Task: estimate the HSE06-D3//r2SCAN+rVV10 result for MoOCl4 on amorphous Al2O3 with 7.2 OH/nm² (coverage 0.90 per nm², intact) (remark: not checked against measurements; one small patch, and a learned potential made the glass; the surface is metastable, as it has a lower form).
Answer: adsorption energy (negative if bound) -1.71 eV

Task: estimate the transition-state theory on optB88-vdW//r2SCAN+rVV10 result for the reaction Ru(EtCp)2 → C14H17Ru* + H* (by C-H scission; Ru(EtCp)2 = bis(ethylcyclopentadienyl)ruthenium) at a full inhibitor layer of acetic acid (bound by AcOH + OH* → C2H3O2* + H2O; 5.7 per nm²) on native oxide of Co metal (wurtzite CoO(0001) model, 5.7 bridging OH groups per nm²) (1.40 nm² cell, gas at 10 Pa) (remark: not checked against measurements; a higher saddle may lie on the way; this method nearly closes the oxide's gap; with estimated vibrations).
Answer: Arrhenius activation energy of the reaction from the adsorbed state (250 °C) 2.51 eV, log10 of the rate constant of the reaction from the adsorbed state in s⁻¹ (250 °C) -11.0, log10 of the reverse rate constant in s⁻¹ (250 °C) 11.7 and log10 of the forward rate per site in s⁻¹, ignoring the reverse reaction (250 °C) -18.3

Q: What does RPBE//rev-vdW-DF2 give for the reaction SiH2Cl* → SiH2* + Cl* on Ni(111)?
A: The activation barrier from the adsorbed reactant is 0.45 eV.

Task: estimate the r2SCAN with semicore states result for an O atom (bonded to 2 Ga and 1 Zn at 1.82 to 2.10 Å) in InGaZnO4 in a low-density amorphous state at 4.75 g/cm³ (defect-free, quenched sample 4) (remark: such values missed their lab check; a learned potential made the glass).
Answer: quadrupole coupling C_Q of ¹⁷O 5.41 MHz

Task: estimate the optB86b-vdW on r2SCAN geometries result for Ru on N's site in MoN (space group Pnma) (rich limits set by the pure elements or spontaneous vacancies, ignoring other compounds) (remark: not checked against measurements; the perfect host can distort, which makes this less sure).
Answer: solution energy (Mo-rich, Ru from bulk Ru) 5.77 eV and solution energy (N-rich, Ru from bulk Ru) 6.84 eV

Q: What does r2SCAN+rVV10 on rescaled PBEsol geometries give for CoSi2 (2 2 3) (fluorite structure, unreconstructed, terrace ending in a whole Si-Co-Si layer, vicinal to (111), lowest-energy edge termination in PBEsol at midway chemical potentials, whose least coordinated atom is Si with 5 neighbours, with 1 more Si atom per period than the crystal and its terraces would have) (remark: not checked against measurements)?
A: The surface energy (chemical potentials midway between the pure elements' limits) is 2.15 J/m2.

Task: estimate the DFT-LDA result for Hf0.5Zr0.5O2 + 6.25 at.% Te (cation basis), orthorhombic Pbca, antipolar (stress-free, one quasi-random Hf15Zr15Te2O64 cell) (remark: not checked against measurements).
Answer: shortest edge of the pseudocubic cell 4.985 Å, middle edge of the pseudocubic cell 5.036 Å and longest edge of the pseudocubic cell 5.207 Å

Q: What does LAK on r2SCAN geometries give for an In atom (bonded to 5 O; to 6 O without the defect; 3.38 Å from the defect) at interstitial H (charge -1; as a hydroxyl; nearest metals Zn at 2.4 Å, Zn at 2.5 Å, In at 2.5 Å, In at 2.9 Å and In at 3.3 Å) in amorphous In-Ga-Zn oxide (In:Ga:Zn = 5:1:3) (remark: such values missed their lab check, which had only other elements; a learned potential made the glass; it may ionize in a larger cell; metals trap two of the electrons, and in HSE06 such forms are almost never as stable as charge +1; includes a lasting rearrangement of the glass)?
A: The quadrupole coupling C_Q of ¹¹⁵In is -289 MHz.

Task: estimate the r2SCAN+rVV10//rev-vdW-DF2 result for the CH2NH adsorbate on Mo(110) (remark: the same calculation in rev-vdW-DF2 missed its lab check on binding energies).
Answer: harmonic free energy of adsorption at 10 Pa (200 °C) -1.63 eV, harmonic free energy of adsorption at 10 Pa (300 °C) -1.36 eV and harmonic free energy of adsorption at 10 Pa (400 °C) -1.10 eV

Q: What does PBEsol on r2SCAN+rVV10 geometries give for Si in place of Zr at the 180° domain wall on (100) in polar orthorhombic (Pca21) ZrO2 (with the tetragonal pattern kept and the polar layers in register, charge 0, defect at (0, 0, 0) of the non-polar parent's cell, one defect per 51 Å² of wall, wall moving with oxygen staying in its cation tetrahedron) (remark: not checked against measurements; depends on the cell's width)?
A: The barrier for the same area of wall without the defect is 0.198 eV.

Q: What does HSE06 on r2SCAN+rVV10 geometries give for N substituting for O at the 180° domain wall on (010) in ferroelectric orthorhombic (Pca2_1) HfO2 (with the tetragonal pattern kept and the polar layers in register, at -1% biaxial strain across the polar axis, charge -1, defect at (0.25, 0.75, 0.25) of the non-polar parent's cell, 3-fold O site, one defect per 53 Å² of wall, wall moving with oxygen staying in its cation tetrahedron) (remark: not checked against measurements; the wall slides freely from some places; uncorrected for its images' field, which can attract the wall)?
A: The highest overall climb for the wall to pass the defect (easier direction) is 0.483 eV and the highest overall climb for the wall to pass the defect (harder direction) is 0.485 eV.

Q: What does r2SCAN-D4/SMD//B3LYP-D4 give for the aqueous cleavage of the Sn-O bond of Sn(CH3)(OH)2-OSn(OH)2CH3 (a cluster model of a tin-oxo resist) by HF2⁻ with NH4⁺ (3 further explicit waters, etchant at 1 mol/L, its parts already together, a path on which the metal first binds the new group) (remark: this method missed its lab check; includes the metal's uptake of water; the metal may hold too few waters; forms with a further bridge, which can be much lower, were left out)?
A: The Gibbs energy of the reactant complex relative to the separated reactants (25 °C) is -13.0 kJ/mol, the Gibbs energy of the first transition state relative to the separated reactants (Sn-F forms, 25 °C) is 0.0 kJ/mol, the Gibbs energy of the first intermediate relative to the separated reactants (with the bond whole and a new group other than water on the metal, 25 °C) is -47.3 kJ/mol, the Gibbs energy of the second transition state relative to the separated reactants (Sn-F forms, 25 °C) is -5.5 kJ/mol, the Gibbs energy of the second intermediate relative to the separated reactants (with the bond whole and a new group other than water on the metal, 25 °C) is -44.0 kJ/mol and the Gibbs energy of the third transition state relative to the separated reactants (2 H transfers, 25 °C) is -26.3 kJ/mol.

Task: estimate the B2GP-PLYP-D3(BJ)//ωB97X-D3(BJ) result for gaseous PdCl (name: palladium monochloride) (remark: not checked against measurements).
Answer: vertical ionization energy 9.88 eV, adiabatic ionization energy 9.85 eV, vertical electron affinity 2.12 eV, adiabatic electron affinity 2.12 eV and anion vertical detachment energy 2.17 eV

Task: estimate the LAK + Boltzmann transport with a constant relaxation time result for Chevrel phase CaMo6S8 (r2SCAN structure) (remark: the same calculation in r2SCAN missed its lab check on Hall coefficients for a constant mean free path).
Answer: ordinary weak-field Hall coefficient at 295 K (negative if electron-like) (field along a) 9.12 ×10⁻¹⁰ m³/C, ordinary weak-field Hall coefficient at 295 K (negative if electron-like) (field along c) 13.7 ×10⁻¹⁰ m³/C and ordinary weak-field Hall coefficient at 295 K (negative if electron-like) (averaged over directions) 10.6 ×10⁻¹⁰ m³/C

Q: What does transition-state theory with Eckart tunneling on ωB97M-V//ωB97X-D3(BJ) give for the gas-phase ligand exchange MoCl5 + SiH2I2 → MoCl4I + SiH2ClI (remark: not checked against measurements)?
A: The log10 of the reaction probability per collision (100 °C, high-pressure limit) is -15.3, the log10 of the reaction probability per collision (200 °C, high-pressure limit) is -13.5, the log10 of the reaction probability per collision (300 °C, high-pressure limit) is -12.2 and the log10 of the reaction probability per collision (400 °C, high-pressure limit) is -11.3.

Q: What does rev-vdW-DF2 give for Ti_Mo defect in a free-standing 2H-MoS2 monolayer?
A: The most stable charge with Fermi level in mid gap is -1 e.

Task: estimate the HSE result for O vacancy near the amorphous Al2O3/amorphous InGaZnO4 interface (1.4 Å into the amorphous Al2O3 from interface 2) (remark: one site in one model; shallow levels aren't counted; a nearby site is lower; a lower state of another sort isn't counted; a lower structure may be missing).
Answer: stable charge across the gap of amorphous InGaZnO4 2 e

Task: estimate the transition-state theory on r2SCAN+rVV10 result for the reaction Si-O + H2 → Si-H + H-O of one molecule with one Si-O bond in amorphous SiOCN with 11% H (modelled as Si40O40N18C10H14) (at one 1.68 Å bond picked for a low transition state, with the attacked Si bonded to 2 O, 1 N and 1 C, and the leaving O to 2 Si at an angle of 153° to the bond) (remark: not checked against measurements; the glass is a bond-switching model; no tunnelling or back reaction).
Answer: log10 of the prefactor in s⁻¹ (including the zero-point term, 900 °C) 10.9

Q: What does HSE give for the vacancy-arsenic pair (V_C–As_Si) in 4H-SiC (in its lowest form at each charge) (remark: a charge isn't stable at this strain; not checked against measurements)?
A: The transition level above the valence band top at -2% biaxial strain in the (001) plane (0/-1) is 2.276 eV.

Q: What does CCSD(T)//ωB97X-D3(BJ) give for the reaction SO2Br2(g) → SO2Br(g) + Br(g) (remark: not checked against measurements)?
A: The bond dissociation energy at 0 K is 1.80 eV.

Q: What does DD-RSH-CAM give for Sn on Nb's site in B-Nb2O5 (space group C2/c) (remark: the carriers may be the host's own; a charge may not be stable; this method missed its lab check)?
A: The highest stable charge is 1 e.

Q: What does ωB97M-V/SMD//B3LYP-D4 with no outer waters give for [NiF3(H2O)3]⁻ in aqueous solution (octahedral, triplet)?
A: The intrinsic atomic orbital charge on Ni is 1.42 e, the mean intrinsic atomic orbital charge per F ligand is -0.85 e, the mean intrinsic atomic orbital charge per water ligand is 0.04 e, the intrinsic atomic orbital charge on the most positive H is 0.424 e and the spin population on Ni is 1.79.

Q: What does r2SCAN molecular dynamics give for the recoil ejection of Cl from the surface of β-Si3N4(0001) with 6.0 NH2 and 6.0 NH per nm², then modified (added HCl: 0.7 per nm²) (kick along the outward normal to the Cl atom, which has no covalent bonds to the surface and is outermost, 1.50 nm² cell at 0 K) (remark: not checked against measurements; it's an ion on the surface but leaves neutral, so this includes moving an electron)?
A: The threshold recoil energy is 5.67 eV and the ratio of the threshold recoil energy to the frozen-atom removal energy is 1.04.

Q: What does r2SCAN-D4//ωB97X-D3(BJ) give for gaseous CoCl2(py) (name: dichloro(pyridine)cobalt) (remark: not checked against measurements)?
A: The vertical ionization energy is 8.43 eV, the adiabatic ionization energy is 8.07 eV, the vertical electron affinity is 1.72 eV, the adiabatic electron affinity is 1.71 eV and the anion vertical detachment energy is 1.91 eV.

Task: estimate the r²SCAN result for Sn substituting for Ga, with H added, near the a-SiO2/a-InGaZnO4 interface (0.2 Å into the amorphous InGaZnO4 from interface 1) (remark: one site in one model; not checked against measurements).
Answer: passivation reaction energy (negative if exothermic) exchanging atoms with H2 molecules (Fermi level at mid-gap of amorphous InGaZnO4) -1.28 eV

Q: What does detailed balance with unit sticking on r2SCAN+rVV10//rev-vdW-DF2 give for the H2O adsorbate on Ru(10-11) (remark: the same calculation in rev-vdW-DF2 missed its lab check on binding energies)?
A: The log10 of the desorption rate constant in s⁻¹ (200 °C) is 7.3, the log10 of the desorption rate constant in s⁻¹ (300 °C) is 8.5 and the log10 of the desorption rate constant in s⁻¹ (400 °C) is 9.4.

Q: What does HSE06 ΔSCF on r2SCAN+rVV10 geometries give for a C atom (in a molecule with no bond to the surface; bonded to 2 H, N and C; one of 8 alike) of intact adsorbed Hf(NEt2)4 on α-cristobalite SiO2 (101) with silanol number α_OH = 4.9 nm⁻² (single silanols) (coverage 0.61 per nm²) (remark: not checked against measurements; at best metastable, as a reacted form is lower)?
A: The core-level C 1s binding-energy shift (relative to C bonded to 2 H, N and C in gaseous Hf(NEt2)4) is 0.40 eV.

Q: What does rev-vdW-DF2 give for an ordered monolayer of the thiol C12H23F3S (R-SH → RS* + H*, R = 12,12,12-trifluorododecyl, H* on a surface anion) on TiO2 (anatase, (101) surface, no adsorbates) (3.88 molecules per nm², 3 per cell) (remark: not checked against measurements; protons moved, so the layer isn't quite the equation's product)?
A: The reaction energy per molecule (from the uncoated surface and the gas, negative if favourable) is -1.69 eV and the reaction energy per area (from the uncoated surface and the gas, negative if favourable) is -6.5 eV/nm².

Q: What does r2SCAN+rVV10//rev-vdW-DF2 give for SiClCH3 on δ-Ni2Si(100), Ni-terminated, in the b < a < c axis setting (remark: the same calculation in rev-vdW-DF2 missed its lab check; some starts fell apart, so it may be short-lived)?
A: The formation energy (against CH4(g), SiH4(g), HCl(g) and H2(g)) is -2.12 eV.

Q: What does ωB97M(2)//PBE0-D3(BJ) give for the gas-phase reaction RhCp(CO)2 + NH3 → Rh(NH2)(CO)2 + CpH (remark: not checked against measurements)?
A: The reaction enthalpy at 298 K is 205.7 kJ/mol.

Task: estimate the rev-vdW-DF2 result for C2H2 on CH3C-precovered Rh(111) (4.0 CH3C/nm²) (1.01 nm² cell).
Answer: net Bader charge on the adsorbate -0.35 e, work function change on adsorption -0.17 eV and highest harmonic wavenumber of the adsorbate 3008 cm-1

Task: estimate the PBE0-D3(BJ)/SMD//B3LYP-D4 with no outer waters and a literature proton hydration energy result for the aqueous half-reaction [CoF4(H2O)2]⁻ + e⁻ ⇌ [CoF4]²⁻ + 2 H2O (remark: the same calculation in ωB97M-V/SMD missed its lab check; the method's mean absolute error on like measurements is 0.38 V).
Answer: standard reduction potential vs SHE 1.53 V